RPBE//rev-vdW-DF2 predicts that CH3C(CH2)C(CH2)(CH3)O/Ru(0001) (remark: the same calculation in rev-vdW-DF2 missed its lab check) has a formation energy (against CH4(g), H2O(g) and H2(g)) of 6.81 eV. DD-PBE0 gives substitutional Cl at the O site in low-density amorphous InGaZnO4 (ρ = 5.53 g/cm³) (O site originally coordinated by Ga (1.85 Å), Zn (1.93 Å) and In (2.14 Å), EF at the CBM, referenced to ½Cl2 and ½O2) (remark: a learned potential made the glass; not checked against measurements; one site in one model; includes a lasting rearrangement of the glass) a formation energy (charge +1) of 1.61 eV. optB88-vdW//rev-vdW-DF2 predicts that Pt(CH3)2(CO) adsorbed on Si-terminated PtSi(011) (axes b < a < c) (remark: the same calculation in rev-vdW-DF2 missed its lab check; some starts fell apart, so it may be short-lived) has a formation energy (against Pt(s), CH4(g), H2O(g) and H2(g)) of 2.75 eV. r²SCAN+rVV10//rev-vdW-DF2 predicts that CH3O on F/Ir(111) at an F precoverage of 13.6 atoms/nm² (A = 1.03 nm²) (remark: the same calculation in rev-vdW-DF2 missed its lab check on clean surfaces) has a formation energy (against CH4(g), H2O(g) and H2(g)) of 0.77 eV and a change in adsorption energy from the clean surface (positive if weaker) of -0.33 eV. optB88-vdW//rev-vdW-DF2 gives NH2NH on F/Rh(111) at an F precoverage of 11.9 atoms/nm² (A = 1.01 nm²) (remark: the same calculation in rev-vdW-DF2 missed its lab check on clean surfaces) a formation energy (against NH3(g) and H2(g)) of -0.37 eV and a change in adsorption energy from the clean surface (positive if weaker) of -0.84 eV. rev-vdW-DF2 predicts that adsorbed O atom on Mo(321) (remark: this method missed its lab check) has a formation energy (against H2O(g) and H2(g)) of -1.82 eV. optB88-vdW//rev-vdW-DF2 gives Co(iPr-dad) adsorbed on Co/Si-terminated CoSi2(110) (iPr-dad: 1,4-diisopropyl-1,4-diazabutadiene) (remark: the same calculation in rev-vdW-DF2 missed its lab check) a formation energy (against Co(s), CH4(g), NH3(g) and H2(g)) of 4.89 eV. optB88-vdW//rev-vdW-DF2 predicts that Ti(N(CH3)2)2N adsorbed on N/Ti-terminated TiN(100) (remark: the same calculation in rev-vdW-DF2 missed its lab check) has a formation energy (against Ti(s), CH4(g), NH3(g) and H2(g)) of 0.21 eV. optB88-vdW//rev-vdW-DF2 predicts that Ta(NH3)Cl3 adsorbed on (10-11)-oriented ε-TaN terminated by nitrogen atoms (remark: the same calculation in rev-vdW-DF2 missed its lab check) has a formation energy (against Ta(s), HCl(g), NH3(g) and H2(g)) of -7.10 eV. r²SCAN+rVV10//rev-vdW-DF2 gives CCHCHCCHC/Ni(111) (remark: the same calculation in rev-vdW-DF2 missed its lab check) a formation energy (against CH4(g) and H2(g)) of 8.15 eV. DFT-HSE06 gives interstitial O in amorphous In-Ga oxide (In:Ga = 1:5) (at a site where it rests at charge 0 as a peroxide ion, with O bonded to Ga at 1.88 Å, In at 2.13 Å, and O bonded to Ga at 1.86 Å, Fermi level at the conduction band minimum, against ½O2) (remark: a learned potential made the glass; not checked against measurements, and a related check on crystals missed; a single hole may be bound too weakly; one site in one model) a formation energy (charge -1) of 0.10 eV.